## Si DB backed by three O atoms near the Si$_{0.75}$Ge$_{0.25}$(001)/SiO$_{2}$ interface, Si$_{0.75}$Ge$_{0.25}$ strained to Si, 3.6 Å into the amorphous SiO2 from interface 2, total charge 0, reaction: Si-Cl + H2O → Si-OH + HCl
RPBE results
remark: one path at one site in one model; not checked against measurements
E$_{TS}$ − E$_{FS}$: 1.25 eV

## threefold-coordinated Ge with two Si and one Ge neighbours and an unpaired dangling bond, near SiO$_{2}$ on relaxed Si$_{0.5}$Ge$_{0.5}$(001), 0.9 Å into the Si0.5Ge0.5 from interface 1, total charge 0, reaction: Ge• + HF → Ge-F + H
r2SCAN+rVV10 results
remark: one path at one site in one model; the released atom ends up bonded, not free; the products have a lower arrangement; not checked against measurements
E$_{TS}$ − E$_{FS}$: 0.93 eV
energy difference between final and initial states, E$_{f}$ − E$_{i}$: 0.27 eV